bare monoclinic HfO2(-111), one impact of a neutral 50 eV Ar atom, incident at 30° from the normal, on a line that passes 0.55 Å from Hf 1.2 Å below the top and 1.68 Å from O 0.6 Å below the top, slab at 0 K, depths below the host's highest atom, negative above it by r2SCAN molecular dynamics (remark: one trajectory, not a mean) -> projectile depth position (t = 24.9 fs) -0.05 angstrom, projectile depth position (t = 31.4 fs) -0.46 angstrom, projectile depth position (t = 37.6 fs) -0.98 angstrom, projectile depth position (t = 43.7 fs) -1.51 angstrom, projectile depth position (t = 55.8 fs) -2.59 angstrom, projectile depth position (t = 61.8 fs) -3.13 angstrom